Simulation summary

Formula	Symmetry	System	Method	Remark	Result
tricarbonyl(1,3-cyclohexadiene)ruthenium adsorbed on dried amorphous SiO2, with strained, exposed Si and 1.4 free OH per nm²	-	coverage 0.69 per nm², intact	r2SCAN+rVV10	one small patch, and a learned potential made the glass; the surface is metastable, as it has a lower form	shortest O-H···O hydrogen bond length, from surface H to acceptor O 2.13 Å; largest change in Ru-C bond length on adsorption 0.013 Å
zinc blende Si₀.₅Ge₀.₅	-	P-H pair (P_{Ge}–Hᵢ), alloy with ordered site occupancies, energetically preferred defect structure taken separately for each charge	HSE06 hybrid DFT	not checked against measurements	ΔE^f (q = 0, hydrostatic, ΔV/V_0 = -1.5%) -6 meV; ΔE^f (q = 0, hydrostatic, ΔV/V_0 = +1.5%) 2 meV; formation energy shift for q = 0 under -2% in-plane biaxial strain on (001), energetically preferred orientation -20 meV; formation energy shift for q = 0 under +2% in-plane biaxial strain on (001), energetically preferred orientation -5 meV; ΔE_form (-1% strain, uniaxial stress ∥ [110], q = 0, most stable orientation) -19 meV; ΔE_form (+1% strain, uniaxial stress ∥ [110], q = 0, most stable orientation) -18 meV
a vacancy of O at the 180° domain wall on (010) in polar orthorhombic (Pca21) Hf0.5Zr0.5O2	-	with the tetragonal pattern reversed and the polar layers in register, which is locally Pbca, cations ordered in planes that alternate along c, charge +2, defect at (0.25, 0.25, 0.25) of the non-polar parent's cell, 4-fold O site, one defect per 53 Å² of wall	r2SCAN on r2SCAN+rVV10 geometries	not checked against measurements; uncorrected for its images' field, which can attract the wall	binding energy between defect and domain wall, E_b > 0 for attraction 0.000 eV; magnitude of the defect energy difference between the two domains 0.070 eV
the reaction CCC* → C2* + C* on Si-terminated NbSi2(10-12)	-	-	RPBE//rev-vdW-DF2	the surface itself rearranges; the saddle has no imaginary mode on a rigid slab; the barrier may be too low, as DFT didn't follow the whole path	forward barrier E_a,fwd, referenced to the adsorbed reactant 2.06 eV
pair of neutral Ti and Nb atoms in vacuum	-	spin-polarized (unrestricted), lowest state found	scalar-relativistic r2SCAN	spin-contaminated, so the true ground state's may differ	net number of unpaired electrons at 1.6 Å 1
vacuum-separated HfO₂ (001) slab containing 6 cation planes and constructed from the tetragonal structure (space group P42/nmc)	-	reference cell for hkl: 3.6 × 3.6 × 5.2 Å, adsorbate loading per face: 2 HCl per 25 Å²	HSE06 on r2SCAN+rVV10 geometries	not checked against measurements	surface formation energy (mean of both faces, relative to the crystal and free HCl at 0 K) -0.1 J m⁻²; E_rel w.r.t. monoclinic P21/c bulk and HCl(g) at 0 K 138.7 meV per cation; ΔE_bulk of the parent phase relative to the m-phase (P21/c) 154.7 meV per cation; [E(slab + n HCl) − E(bare slab) − n E(HCl)]/n -1.102 eV
low-density a-InGaZnO₄ (ρ = 5.53 g/cm³)	-	O atom (bonded to 2 In, 1 Ga and 1 Zn; 2.43 Å from the defect) at interstitial H (charge -1; as H on metal; nearest metals Zn at 1.8 Å, In at 1.9 Å, Zn at 2.5 Å, Ga at 2.8 Å and In at 3.1 Å)	LAK on r2SCAN geometries	such values missed their lab check; a learned potential made the glass; usually not the lowest form at this charge	C_Q(¹⁷O) 2.79 MHz
amorphous-phase Al₂SiO₅	-	reaction Al-O + H2O → Al-OH + H-O of one molecule with one Al-O bond, scission of a representative 1.8 Å bond, with 4 O around the attacked aluminum and 3 Al around the leaving oxygen, whose other bonds lie 123° and 127° from it	r2SCAN+rVV10	this method missed its lab check on reaction energies; a learned potential made the glass; other bonds change too; the search is unsure in glasses with a metal; the attacked bond doesn't fully break	net reaction energy E_rxn (reference: molecule in vacuum and empty glass matrix, negative values favorable) 0.80 eV
non-crystalline In–Ga–Zn oxide with [In]:[Ga]:[Zn] = 4:2:3	-	O atom (bonded to 3 In; 3.14 Å from the defect) at an O vacancy holding two H (charge 0; as two H on metals; the missing O was bonded to 3 In; nearest metals In at 2.0 Å, In at 2.2 Å, In at 2.3 Å, Ga at 3.0 Å and Zn at 3.1 Å)	r2SCAN meta-GGA	such values missed their lab check; a learned potential made the glass	C_Q(¹⁷O) 6.10 MHz; asymmetry η_Q of the quadrupole coupling tensor 0.24
gaseous SnCl(OH)3	-	name: chlorotrihydroxotin	PBE0-D3(BJ)//ωB97X-D3(BJ)	not checked against measurements	ionisation energy (vertical) 11.31 eV; adiabatic ionization potential 10.53 eV; EA_v 0.54 eV; EA (adiabatic) 1.63 eV; anion vertical electron detachment energy (VEDE) 3.24 eV
amorphous indium gallium oxide with an atomic In:Ga ratio of 1:5	-	H atom (neighbours Ga at 1.66 Å (which has 4 O), Ga at 1.77 Å (4 O); nearest O at 2.62 and 2.66 Å) at an O vacancy holding one H (charge 0; as H on metal; the missing O was bonded to 3 Ga; nearest metals Ga at 1.8 Å, Ga at 1.8 Å, Ga at 2.4 Å, Ga at 3.4 Å and Ga at 3.5 Å)	LAK on r2SCAN geometries	not checked against measurements; a learned potential made the glass; this form is never the stable one in HSE06	¹H isotropic hyperfine coupling constant 5.7 MHz; principal hyperfine parameter A_ii of ¹H (smallest in magnitude) 4.6 MHz; intermediate-magnitude principal value of the ¹H hyperfine tensor 5.1 MHz; ¹H HFCC (largest-magnitude principal component) 7.4 MHz
non-crystalline In–Ga–Zn oxide with [In]:[Ga]:[Zn] = 4:1:1	-	In atom (bonded to 5 O and 1 H; to 6 O without the defect; 1.96 Å from the defect) at an O vacancy holding one H (charge +1; as H on metal; the missing O was bonded to 3 In and 1 Ga; nearest metals In at 2.2 Å, In at 2.3 Å, Zn at 2.8 Å, In at 2.8 Å and Ga at 3.3 Å)	HSE06 on r2SCAN geometries	such values missed their lab check, which had only other elements; a learned potential made the glass	indium-115 quadrupolar coupling C_Q 114 MHz
metal-insulator-metal stack (amorphous SiO₂, TaN(001) electrodes, O excess of 4.0 atoms/nm²)	-	O atom (bonded to 2 Si at 1.59 to 1.61 Å with an angle of 144°; 4.7 Å into the amorphous SiO2 from the electrode's outer plane) in a stack	LAK ΔSCF on r2SCAN geometries	atoms' shifts narrowly missed their lab check; one small model of the interface; the shift's zero is unsure by a few tenths of an eV	O 1s core-electron binding energy shift (ΔCEBE), zeroed at the mean for amorphous SiO₂ lying 3 to 5.5 Å from the metal -0.13 eV
an isolated pair of neutral Li and Cd atoms	-	lowest electronic state found, relative to the separate atoms	scalar-relativistic PBE0	not checked against measurements	interaction potential at an internuclear distance of 0.35 Å 849.3 eV; interaction potential at an internuclear distance of 0.4 Å 598.0 eV; interaction potential at an internuclear distance of 0.45 Å 433.3 eV; interaction potential at an internuclear distance of 0.5 Å 322.8 eV; interaction potential at an internuclear distance of 0.6 Å 191.7 eV; interaction potential at an internuclear distance of 0.7 Å 120.2 eV
hydroxyl-terminated α-Al₂O₃(0001) at a bridging OH coverage of 15.3 nm⁻²	-	C atom (in a molecule with no bond to the surface; bonded to 3 H and C; one of 2 alike) of intact adsorbed acetylacetone (enol), adsorption density 0.73 nm⁻²	r2SCAN ΔSCF on r2SCAN+rVV10 geometries	-	carbon 1s ionisation energy referred to the adsorbate-free surface's vacuum level after calibration against a single measured line 289.80 eV
hafnium(III) nitride (HfN)	No. 225	chlorine atoms randomly occupying nitrogen lattice sites, 24% of N sites, equivalent to 12.0 per 100 total lattice sites	r2SCAN on PBEsol geometries	the lattice partly rebuilt itself on relaxing; a cell changed shape, which a film might not allow; not fully relaxed	approximate Hf share of the projected DOS at the Fermi level 86 %; approximate N share of the projected DOS at the Fermi level 11 %; approximate Cl share of the projected DOS at the Fermi level 2 %